A Pt atom occupying an Al lattice site in α-Al₂O₃ (orientational average, Pt in an off-center position, net defect charge -3, free-carrier scattering omitted) was studied in HSE06 (partly with r2SCAN force constants) + T-matrix and Boltzmann transport (remark: the same calculation in r2SCAN missed its lab check on dopants that give free carriers; the defect's scattering is probably a little low; may not be converged in the phonon mesh), where its defect density required to reduce the lattice thermal conductivity by 10% at room temperature equals 7.3e+18 cm^-3 and its defect density required to reduce the lattice thermal conductivity by 50% at room temperature equals 1.1e+20 cm^-3.
Within r2SCAN, an O atom (bonded to 1 In, 1 Ga and 2 Zn; 2.36 Å from the defect) at an O vacancy holding one H (charge -1; as H on metal; the missing O was bonded to 2 Ga and 1 Zn; nearest metals Ga at 1.6 Å, Zn at 1.7 Å, Ga at 1.9 Å, Ga at 2.9 Å and Zn at 3.4 Å) in a-In–Ga–Zn–O with cation ratio In:Ga:Zn = 1:3:2 (remark: not checked against measurements; a learned potential made the glass; it may ionize in a larger cell; metals trap two of the electrons, and in HSE06 such forms are almost never as stable as charge +1; without the cell's charged background, about 0.2 eV higher per unit of positive charge; with the core hole its sign may differ) is found to have an O 1s binding energy shift in the initial-state approximation, relative to the O mean in the pristine film of -0.07 eV and a defect-induced initial-state shift in the O 1s binding energy of the same atom of -0.03 eV.
Interstitial Co in wurtzite AlN (P63mc) (charge +1, 2 unpaired electrons) was studied in HSE06 (partly with r2SCAN force constants) + T-matrix (remark: not checked against measurements; the defect's scattering is probably a little low; a charged defect's resonance can depend on the cell's size; leaves out scattering by the defect's spin or reorientation), where its lowest-lying phonon scattering resonance frequency, phase-shift derived, sharp or broad equals 4.7 THz.
Substitutional Bi paired with substitutional Zn in Si (charge 0, spin 1/2, about Cs symmetry, nucleus: Si with 4 Si at 2.36 Å, 3.75 Å from the atom with the most spin, mean of 2 alike) was studied in HSE06 (remark: probably depends on the cell's size), where its ∫(ρ↑ − ρ↓) dV over the atom's Voronoi cell equals 0.029 electrons, its net s-electron spin within the atom's projector augmented-wave sphere equals 0.001 electrons, its integrated p spin density inside the atomic PAW sphere equals 0.013 electrons and its d contribution to the site's PAW-sphere spin magnetisation equals 0.001 electrons.
An ordered monolayer of the thiol C12H26S (R-SH → RS* + ½ H2, R = dodecyl) on bare Nb(110) (5.21 molecules per nm², 2 per cell) was studied in rev-vdW-DF2 (remark: this kind of calculation missed its lab check; such changes were mostly too negative), where its work-function modification Δϕ due to the coating equals -2.29 eV.
Within rev-vdW-DF2, the band of the bend of OH bonded to Si (mixed with the Si-O stretch of OH bonded to Si; motion of the slab's own bonds; the 2nd highest in wavenumber of 3 such; one mode per cell) at the reacting site before the step O-H* + O-Si(nPr)Cl2* → (O)2Si(nPr)Cl* + HCl (earlier: Si(nPr)Cl3 binds at O-H and loses Cl as HCl) on amorphous SiO2 with 4.1 OH per nm² (1.5 nm² cell) (remark: such values missed their lab check in r2SCAN+rVV10; one small patch, and a learned potential made the glass) is found to have a harmonic vibrational wavenumber ν̃ of 954 cm^-1.
Within HSE06, the Al_Si defect near the polar-face SiO₂/4H-SiC interface (3.2 Å into the 4H-SiC from its (0001) silicon-face interface with SiO₂ (interface 1)) (remark: one site in one model; shallow levels aren't counted) is found to have a most stable defect charge state at the valence-band edge of 4H-SiC of 0.00 e and a stable charge state at the CBM of 4H-SiC of -1 e.
aqueous [Fe(C6H5N3)2(H2O)4]³⁺ (octahedral, sextet, ligand bound by 2 ring N, protonated at ring N ×2; ligand, in any protonation state: benzotriazole) was studied in B3LYP-D4/C-PCM with no outer waters, where its highest harmonic vibrational frequency equals 3805 cm^-1.
The defect complex of Mn_Al with off-centre C_Ni in NiAl (Pm-3m, #221) (CsCl prototype, 108 atoms in the defect-free supercell) was studied in RPBE on rescaled r2SCAN geometries (remark: not checked against measurements; the lone C has another site of nearly the same energy; may include binding to the vacancy beside C; only an order of magnitude, with no vibrational entropy), where its log₁₀ K_eq for the pairing reaction X + Y ⇌ XY at 100 °C (dilute limit, concentrations normalized per host atom) equals 10.1 and its log₁₀ K_eq for the pairing reaction X + Y ⇌ XY at 400 °C (dilute limit, concentrations normalized per host atom) equals 6.0.
Zn₂SnO₄ (P₄₁₂₂) with F at 3.1×10²¹ cm⁻³ on 6.25% of O sites (periodic array of neutral dopants, site beside 3 Zn and 1 Sn, at the undoped r2SCAN lattice, site symmetry 1) was studied in r2SCAN (remark: not checked against measurements; another form is close in energy, and other methods may prefer it), where its spin–orbit coupling (SOC) contribution to the Fermi level position above the conduction band bottom for rigid-band filling of the pure host to the same electron density equals -0.001 eV.
Within LAK on r2SCAN geometries, a Zn atom (bonded to 5 O at 1.91 to 2.45 Å) in amorphous GaZnO_x (Ga/Zn = 5/1) (non-defective cell, melt-quench realization 3) (remark: such values missed their lab check; a learned potential made the glass) is found to have a ⁶⁷Zn NMR quadrupolar coupling parameter C_Q of 19.1 MHz.
A B atom occupying a Ga lattice site in corundum-type Ga₂O₃ (q = +4, B relaxed off-site, no electron–phonon scattering, defect density 1e20 cm⁻³) was studied in HSE06 (partly with r2SCAN force constants) + T-matrix and Boltzmann transport (remark: the same calculation in r2SCAN missed its lab check on dopants that give free carriers; the defect's scattering is probably a little low; rough, as an atom is too loosely held to be harmonic), where its average phonon-defect relaxation rate 1/τ at 1.5 THz, force-constant change only equals 200 ns⁻¹, its average phonon-defect relaxation rate 1/τ at 2 THz, force-constant change only equals 220 ns⁻¹, its average phonon-defect relaxation rate 1/τ at 3 THz, force-constant change only equals 210 ns⁻¹, its average phonon-defect relaxation rate 1/τ at 4 THz, force-constant change only equals 170 ns⁻¹, its average phonon-defect relaxation rate 1/τ at 6 THz, force-constant change only equals 180 ns⁻¹ and its average phonon-defect relaxation rate 1/τ at 8 THz, force-constant change only equals 210 ns⁻¹.
A Bi atom occupying a Zr lattice site in monoclinic ZrO₂ (total magnetic moment 1 μB for q = 0 and 0 μB for q = -1) was studied in DD-r2SCAN (remark: one charge is never the lowest (negative U); such values missed their lab check), where its reorganisation energy λ for q = 0, starting at the q = -1 equilibrium geometry equals 0.89 eV, its Huang–Rhys S of the final charge state 0 after a vertical transition at the geometry of charge state -1 equals 15, its energy of the effective phonon mode at charge 0, 1D configuration coordinate for the 0/-1 transition equals 54 meV, its reorganisation energy λ for q = -1, starting at the q = 0 equilibrium geometry equals 0.98 eV, its Huang–Rhys S of the final charge state -1 after a vertical transition at the geometry of charge state 0 equals 16 and its energy of the effective phonon mode at charge -1, 1D configuration coordinate for the 0/-1 transition equals 54 meV.
The reaction Pb* + F* + SiI4(g) → PbI* + SiFI3(g) at a top Pb atom (originally bonded to 7 F) on (111) surface of β-PbF₂ (1.35 nm² slab cell) was studied in rev-vdW-DF2//r2SCAN+rVV10 (remark: not checked against measurements; may include a rearrangement of the surface), where its ligand uptake energy (negative = exothermic) equals -0.67 eV.
Within ωB97M-V/C-PCM//B3LYP-D4, F⁻ attack on the germanium model cluster Ge(OH)F₂-GeH₃ with Ge–Ge bond rupture in aqueous solution (1 M etchant, 3 more waters treated explicitly, associative channel) (remark: this method missed its lab check; B3LYP-D4 and ωB97M-V disagree, so the saddle may be misplaced; ωB97M-V's barriers for Ge and SiGe are far above those from measured etch rates) is found to have a largest free energy barrier at 25 °C measured from the reactants or any preceding minimum of 135.0 kJ mol⁻¹ and a log10 of the pseudo-first-order Eyring rate constant per bond in s⁻¹ at 25 °C and 1 mol/L etchant of -10.9.
Within HSE06, platinum interstitial embedded in the layer of an unsupported 2H-MoTe₂ monolayer (remark: such sites, shapes and spins missed their lab check) is found to have a net atomic charge of Pt from Bader analysis, charge state 0 of -0.71 e, a nearest-neighbor Pt–Te distance in charge state -1 of 2.58 Å, a net atomic charge of Pt from Bader analysis, charge state -1 of -0.70 e, a nearest-neighbor Pt–Te distance in charge state -2 of 2.58 Å and a net atomic charge of Pt from Bader analysis, charge state -2 of -0.69 e.
Within r2SCAN, substitutional P paired with an O interstitial defect in Ge (at the measured lattice, charge +1, Cs symmetry, atom: the defect's O, with 1 P and 1 Ge as neighbours) is found to have a highest local vibrational mode (LVM) frequency with only this atom allowed to move of 877 cm^-1, an Einstein-oscillator wavenumber ν̃_E for one atom vibrating along its second-stiffest axis in an otherwise rigid lattice of 276 cm^-1 and a lowest vibrational wavenumber from the single-atom partial Hessian (all other atoms frozen) of 124 cm^-1.
A free-standing (112) slab, 1.88 nm thick, of Al₃Hf (I4/mmm, #139) (TiAl3-type structure, 8 atomic layers, 300 K, conduction along [1-10]) was studied in r2SCAN (remark: not checked against measurements), where its ballistic electrical conductance per unit width with a rigid -0.2 eV shift of the Fermi level equals 7.68 G₀/nm, its ballistic electrical conductance per unit width with a rigid -0.1 eV shift of the Fermi level equals 7.28 G₀/nm, its ballistic electrical conductance per unit width with a rigid +0.1 eV shift of the Fermi level equals 7.25 G₀/nm and its ballistic electrical conductance per unit width with a rigid +0.2 eV shift of the Fermi level equals 6.72 G₀/nm.
Within ωB97X-D3(BJ), the gas-phase abstraction TS for AlH(CH₃)₂ + O → AlH(CH₂)(CH₃) + OH (triplet PES) is found to have an abs(ν_imag) of 1565 cm^-1, an additional inter-reactant Al–O bond distance of 1.77 Å, a Mayer bond order of the additional Al–O bond between the two reactants of 0.97, an additional inter-reactant C–O bond distance of 2.38 Å, a Mayer bond order of the additional C–O bond between the two reactants of 0.13 and a net Hirshfeld charge on the first reactant moiety of 0.34 e.
The band of the symmetric C-H stretch of CH3 bonded to Si (3 modes per cell) at the reacting site after the step O-H* + SiMe3(NMe2) → O-SiMe3* + HNMe2 on bixbyite Y₂O₃(111) hydroxylated to 3.1 bridging OH groups per nm² (1.9 nm² per periodic cell) was studied in PBEsol (remark: not checked against measurements; the product may have lower forms), where its IR intensity per cell from the dynamic dipole normal to the surface equals 3.2 km/mol.
Within G0W0@ωB97X-D3(BJ)//ωB97X-D3(BJ), gaseous Sc(NMe2)2(OH) (name: bis(dimethylamido)(hydroxo)scandium) (remark: not checked against measurements) is found to have a BE of occupied level 1 (levels counted from the highest, degeneracies grouped) of 8.0 eV, a BE of occupied level 2 (levels counted from the highest, degeneracies grouped) of 8.1 eV, a BE of occupied level 3 (levels counted from the highest, degeneracies grouped) of 10.3 eV, a BE of occupied level 4 (levels counted from the highest, degeneracies grouped) of 10.9 eV, a BE of occupied level 5 (levels counted from the highest, degeneracies grouped) of 11.2 eV and a BE of occupied level 6 (levels counted from the highest, degeneracies grouped) of 12.5 eV.
Within DD-PBE0, H_i defect in amorphous In-Al oxide, cation ratio In:Al = 2:1 (n = 12 electron-trap sites, E_F = E_CBM) (remark: a learned potential made the glass; not checked against measurements) is found to have a share of sites most stable in charge state +1 of 58 % and a share of sites most stable in charge state -1 of 42 %.
RuCl4 adsorbed on Ru(0001) precovered with 5.9 Cl per nm² (1.02 nm² cell) was studied in r2SCAN+rVV10//rev-vdW-DF2 (remark: the same calculation in rev-vdW-DF2 missed its lab check on clean surfaces; an adsorbed state may be short-lived; may be bound too weakly, as this method favours another spin), where its adsorption energy (negative values indicate binding) equals -3.09 eV.
An In atom (bonded to 5 O; 2.56 Å from the defect) at interstitial H (charge -1; as a hydroxyl; nearest metals In at 2.6 Å, In at 2.7 Å, In at 2.7 Å, In at 2.9 Å and In at 3.5 Å) in non-crystalline In₂O₃ was studied in LAK on r2SCAN geometries (remark: such values missed their lab check, which had only other elements; a learned potential made the glass; it may ionize in a larger cell; metals trap two of the electrons, and in HSE06 such forms are almost never as stable as charge +1; includes a lasting rearrangement of the glass), where its ¹¹⁵In NQCC (C_Q) equals 361 MHz.
Within PBEsol, an anatase-type TiO₂–HfO₂ superlattice with (001) stacking (5/1 cation-plane period, stress-free, C2, a ≤ b in the ideal anatase frame) (remark: the same calculation in PBEsol on the r2SCAN+rVV10 structure missed its lab check; its symmetry isn't settled) is found to have an ion-clamped dielectric constant in the a direction of 6.36, a bb component of the electronic dielectric tensor of 6.36 and a c-axis electronic dielectric constant of 5.74.
the Zr-O bond-breaking step in the wet etch of ZrF₃-OSi(OH)₃ (cluster model of Zr silicate) by aqueous HF with H₃O⁺ (pathway with the new ligand coordinating to the metal first, 3 additional explicit waters, preformed etchant complex at 1 mol/L) was studied in r2SCAN-D4/SMD//B3LYP-D4 (remark: this method missed its lab check; the metal has fewer neighbors than in many solids, so may react far more easily than its film; the metal may hold too few waters; ωB97M-V's barriers on metals are below measured ones; forms with a further bridge, which can be much lower, were left out), where its largest free energy barrier at 25 °C measured from the reactants or any preceding minimum equals 33.5 kJ mol⁻¹ and its decadic logarithm of the Eyring–Polanyi rate per bond in s⁻¹ at 25 °C with the pre-formed etchant complex at 1 mol dm⁻³ equals 6.9.
A C atom (in C8H24N4Ta; bonded to 3 H and N; one of 8 alike) of reacted Ta(NMe2)5 (split into C8H24N4Ta (on Ni and Si) and C2H6N (on Ni and Si)) on bare NiSi (010) substrate (Pnma axes, b < a, c) (surface concentration Γ = 0.44 nm⁻²) was studied in r2SCAN ΔSCF on r2SCAN+rVV10 geometries (remark: not checked against measurements; the thin slab distorts; the surface is metastable, as it has a lower form; other products may be lower; a charge-transfer final state, so the main line may lie higher), where its C 1s XPS chemical shift vs. C bonded to 3 H and N in gas-phase Ta[N(CH3)2]5 (adsorbate-free surface work function added) equals 0.44 eV and its final-state (screening) part of the C 1s shift (relative to C bonded to 3 H and N in gaseous Ta(NMe2)5, after adding the adsorbate-free surface's work function) equals -1.50 eV.
An ordered monolayer of the amine C18H39N (R-NH2 → RNH2*, R = octadecyl) on bare rutile SnO₂(110) was studied in rev-vdW-DF2 (remark: not checked against measurements; sensitive to the slab's thickness; a small difference, which magnifies errors), where its ΔE_rxn per additional molecule for a coverage change from 2.33 to 3.11 nm⁻² (exothermic if negative) equals -2.5 eV.
A Li atom occupying a Ga lattice site paired with a Mg atom occupying a Ga lattice site in GaN (charge -1, spin 1, about Cs symmetry, nucleus: Ga with 4 N at 1.90 to 1.96 Å, 3.93 Å from the atom with the most spin, mean of 2 alike) was studied in PBEsol on HSE06 geometries (remark: the isotropic part lacks core polarization), where its Fermi contact term for ⁶⁹Ga equals -34.4 MHz and its ⁶⁹Ga anisotropic hyperfine parameter b (A∥ = a + 2b) equals 1.15 MHz.
an unsupported 6-cation-layer Hf₀.₅Zr₀.₅O₂ (-111) slab cleaved from the monoclinic P21/c phase (Hf and Zr in alternate planes, bare, doped with 1 Ce for Hf per 44 Å² cell, dopants in the outermost cation layer) was studied in r2SCAN on r2SCAN+rVV10 geometries (remark: the same calculation in r2SCAN+rVV10 missed its lab check), where its Ce segregation energy relative to the film center, negative when favorable equals -1.097 eV per Ce.
A Ga vacancy in GaP (total magnetic moment 2 μB for q = -1 and 1 μB for q = -2) was studied in DD-r2SCAN, where its mass-weighted atomic displacement between the relaxed -1 and -2 charge states equals 2.61 amu^½ Å and its maximum atomic displacement between charge states -1 and -2 equals 0.23 Å.
Within HSE06, a Nb atom occupying a Hf lattice site paired with an O vacancy in m-HfO₂ (lowest-energy configuration for each charge state) (remark: not checked against measurements) is found to have a lowest diagonal component of the elastic dipole tensor in its principal axes, for charge state +1 and a Fermi level at the valence band edge (positive if it swells the crystal) of -8.1 eV, an intermediate principal double-force moment of the defect (elastic dipole, positive = expansive), charge +1, Fermi level at the top of the valence band of -5.8 eV and a largest principal value of the elastic dipole tensor in charge state +1 with the Fermi level at the VBM (positive for lattice expansion) of -1.6 eV.